- boron–silicon neutral-atom pair in isolation, lowest electronic state found, classical scattering by the repulsive part of the potential, B striking Si at rest, by laboratory energy: scalar-relativistic r2SCAN (remark: not checked against measurements) elastic stopping cross section at 138 eV 95.5 eV Å², elastic stopping cross section at 415 eV 139 eV Å², elastic stopping cross section at 1385 eV 186 eV Å², elastic stopping cross section at 4155 eV 189 eV Å²
- sodium–tantalum neutral-atom pair in isolation, lowest electronic state found, classical scattering by the repulsive part of the potential, Ta striking Na at rest, by laboratory energy: scalar-relativistic r2SCAN (remark: not checked against measurements) elastic stopping cross section at 887 eV 639 eV Å², elastic stopping cross section at 2661 eV 1110 eV Å², elastic stopping cross section at 8871 eV 1910 eV Å², elastic stopping cross section at 26612 eV 2880 eV Å²
- cobalt–thallium neutral-atom pair in isolation, lowest electronic state found, classical scattering by the repulsive part of the potential, Tl striking Co at rest, by laboratory energy: scalar-relativistic r2SCAN (remark: not checked against measurements) elastic stopping cross section at 447 eV 729 eV Å², elastic stopping cross section at 1340 eV 1380 eV Å², elastic stopping cross section at 4468 eV 2570 eV Å², elastic stopping cross section at 13404 eV 4290 eV Å²
- chromium–tantalum neutral-atom pair in isolation, lowest electronic state found, classical scattering by the repulsive part of the potential, Ta striking Cr at rest, by laboratory energy: scalar-relativistic r2SCAN (remark: not checked against measurements) elastic stopping cross section at 448 eV 589 eV Å², elastic stopping cross section at 1344 eV 1180 eV Å², elastic stopping cross section at 4480 eV 2320 eV Å², elastic stopping cross section at 13440 eV 3810 eV Å²
- nitrogen–strontium neutral-atom pair in isolation, lowest electronic state found, classical scattering by the repulsive part of the potential, N striking Sr at rest, by laboratory energy: scalar-relativistic r2SCAN (remark: not checked against measurements) elastic stopping cross section at 116 eV 70.9 eV Å², elastic stopping cross section at 348 eV 127 eV Å², elastic stopping cross section at 1160 eV 197 eV Å², elastic stopping cross section at 3480 eV 258 eV Å²
- titanium–zinc neutral-atom pair in isolation, lowest electronic state found, classical scattering by the repulsive part of the potential, Zn striking Ti at rest, by laboratory energy: scalar-relativistic r2SCAN (remark: not checked against measurements) elastic stopping cross section at 237 eV 396 eV Å², elastic stopping cross section at 710 eV 703 eV Å², elastic stopping cross section at 2366 eV 1220 eV Å², elastic stopping cross section at 7098 eV 1880 eV Å²
- silicon–technetium neutral-atom pair in isolation, lowest electronic state found, classical scattering by the repulsive part of the potential, Tc striking Si at rest, by laboratory energy: scalar-relativistic r2SCAN (remark: not checked against measurements) elastic stopping cross section at 449 eV 571 eV Å², elastic stopping cross section at 1346 eV 1050 eV Å², elastic stopping cross section at 4486 eV 1720 eV Å², elastic stopping cross section at 13458 eV 2480 eV Å²
- cadmium–thallium neutral-atom pair in isolation, lowest electronic state found, classical scattering by the repulsive part of the potential, Tl striking Cd at rest, by laboratory energy: scalar-relativistic r2SCAN (remark: not checked against measurements) elastic stopping cross section at 282 eV 757 eV Å², elastic stopping cross section at 845 eV 1490 eV Å², elastic stopping cross section at 2818 eV 2850 eV Å², elastic stopping cross section at 8454 eV 4800 eV Å²
- an isolated pair of neutral F and Xe atoms, lowest electronic state found, classical scattering by the repulsive part of the potential, F striking Xe at rest, by laboratory energy: scalar-relativistic r2SCAN (remark: not checked against measurements) elastic stopping cross section at 114 eV 83.6 eV Å², elastic stopping cross section at 343 eV 154 eV Å², elastic stopping cross section at 1145 eV 251 eV Å², elastic stopping cross section at 3434 eV 349 eV Å²
- xenon–barium neutral-atom pair in isolation, lowest electronic state found, classical scattering by the repulsive part of the potential, Ba striking Xe at rest, by laboratory energy: scalar-relativistic r2SCAN (remark: not checked against measurements) elastic stopping cross section at 205 eV 723 eV Å², elastic stopping cross section at 614 eV 1280 eV Å², elastic stopping cross section at 2046 eV 2260 eV Å², elastic stopping cross section at 6138 eV 3550 eV Å²
- technetium–iodine neutral-atom pair in isolation, lowest electronic state found, classical scattering by the repulsive part of the potential, Tc striking I at rest, by laboratory energy: scalar-relativistic r2SCAN (remark: not checked against measurements) elastic stopping cross section at 177 eV 484 eV Å², elastic stopping cross section at 531 eV 925 eV Å², elastic stopping cross section at 1772 eV 1700 eV Å², elastic stopping cross section at 5315 eV 2760 eV Å²
- beryllium–sodium neutral-atom pair in isolation, lowest electronic state found, classical scattering by the repulsive part of the potential, Na striking Be at rest, by laboratory energy: scalar-relativistic r2SCAN (remark: not checked against measurements) elastic stopping cross section at 355 eV 193 eV Å², elastic stopping cross section at 1065 eV 283 eV Å², elastic stopping cross section at 3551 eV 318 eV Å², elastic stopping cross section at 10653 eV 299 eV Å²
- an isolated pair of neutral N and Mg atoms, lowest electronic state found, classical scattering by the repulsive part of the potential, N striking Mg at rest, by laboratory energy: scalar-relativistic r2SCAN (remark: not checked against measurements) elastic stopping cross section at 158 eV 128 eV Å², elastic stopping cross section at 473 eV 193 eV Å², elastic stopping cross section at 1576 eV 272 eV Å², elastic stopping cross section at 4729 eV 296 eV Å²
- molybdenum–palladium neutral-atom pair in isolation, lowest electronic state found, classical scattering by the repulsive part of the potential, Mo striking Pd at rest, by laboratory energy: scalar-relativistic r2SCAN (remark: not checked against measurements) elastic stopping cross section at 190 eV 437 eV Å², elastic stopping cross section at 570 eV 866 eV Å², elastic stopping cross section at 1902 eV 1700 eV Å², elastic stopping cross section at 5705 eV 2760 eV Å²
- an isolated pair of neutral La and Lu atoms, lowest electronic state found, classical scattering by the repulsive part of the potential, Lu striking La at rest, by laboratory energy: scalar-relativistic r2SCAN (remark: not checked against measurements) elastic stopping cross section at 226 eV 621 eV Å², elastic stopping cross section at 678 eV 1210 eV Å², elastic stopping cross section at 2260 eV 2330 eV Å², elastic stopping cross section at 6779 eV 3960 eV Å²
- an isolated pair of neutral Zn and As atoms, lowest electronic state found, classical scattering by the repulsive part of the potential, As striking Zn at rest, by laboratory energy: scalar-relativistic r2SCAN (remark: not checked against measurements) elastic stopping cross section at 215 eV 391 eV Å², elastic stopping cross section at 644 eV 747 eV Å², elastic stopping cross section at 2146 eV 1390 eV Å², elastic stopping cross section at 6438 eV 2120 eV Å²